First-principles data

Q: What does r2SCAN give for Mg_{Hf}–Ti_{Hf} in ferroelectric orthorhombic HfO2?
A: The triple acceptor level (3-/2-) above Ev is 3.75 eV.

Q: What does r2SCAN with HSE06 band edges give for Cl on O's site in HfZr3O8 in P1 (site 1a at 0.34 0.36 0.4)?
A: The donor level (0/+) above Ev is 4.76 eV and the donor level (0/+) below Ec is 0.78 eV.